At the r²SCAN molecular dynamics level, the Ga recoil in As2 Ga1 In1 (CuAu-ordered zinc blende structure, bonded to 4 As, 144-atom cell at 0 K, kicked about 3° off [100], 51° from pointing at a bonded neighbour, on a line that passes 1.9 Å from the As atom 4.5 Å ahead, one trajectory after a recoil of 17.2 eV) shows an instantaneous KE of the primary recoil (t = 6.22 fs) of 16.46 eV, an instantaneous KE of the primary recoil (t = 7.89 fs) of 16.05 eV, an instantaneous KE of the primary recoil (t = 11.29 fs) of 15.07 eV, an instantaneous KE of the primary recoil (t = 18.45 fs) of 13.11 eV, an instantaneous KE of the primary recoil (t = 26.06 fs) of 12.05 eV and an instantaneous KE of the primary recoil (t = 39.85 fs) of 11.47 eV. According to r²SCAN molecular dynamics, the P recoil in Ga1 P1 in F-43m (bonded to 4 Ga, 144-atom cell at 0 K, kicked along [-0.2 -1 -0.57], 29° from pointing at a bonded neighbour, on a line that passes 1.1 Å from the Ga atom 2.1 Å ahead, one trajectory after a recoil of 20.6 eV) (remark: may be off, as a trajectory didn't conserve energy well) has an instantaneous KE of the primary recoil (t = 4 fs) of 18.99 eV, an instantaneous KE of the primary recoil (t = 5.04 fs) of 17.96 eV, an instantaneous KE of the primary recoil (t = 8.38 fs) of 12.99 eV, an instantaneous KE of the primary recoil (t = 12.45 fs) of 8.62 eV, an instantaneous KE of the primary recoil (t = 17.02 fs) of 9.38 eV and an instantaneous KE of the primary recoil (t = 25.97 fs) of 8.07 eV. At the r²SCAN molecular dynamics level, a recoiling S atom in MoS2 (2H polytype, bonded to 3 Mo, 150-atom cell at 0 K, at r2SCAN+rVV10's lattice, kicked about 3° off [0001], 47° from pointing at a bonded neighbour, on a line that passes 0.2 Å from the S atom 3.1 Å ahead, one trajectory after a recoil of 32.6 eV) shows an instantaneous KE of the primary recoil (t = 444.5 fs) of 0.11 eV and an instantaneous KE of the primary recoil (t = 663.16 fs) of 0.40 eV. At the r²SCAN molecular dynamics level, a recoiling Al atom in AlF3 (α-AlF3 structure, bonded to 6 F, 176-atom cell at 0 K, kicked along [1 -0.81 -0.19 0.09], 38° from pointing at a bonded neighbour, on a line that passes 1.0 Å from the F atom 3.4 Å ahead, one trajectory after a recoil of 42.8 eV) shows an instantaneous KE of the primary recoil (t = 3.22 fs) of 38.39 eV, an instantaneous KE of the primary recoil (t = 5.18 fs) of 31.76 eV, an instantaneous KE of the primary recoil (t = 7.28 fs) of 26.36 eV, an instantaneous KE of the primary recoil (t = 11.25 fs) of 22.80 eV, an instantaneous KE of the primary recoil (t = 16.51 fs) of 17.29 eV and an instantaneous KE of the primary recoil (t = 23.74 fs) of 10.77 eV.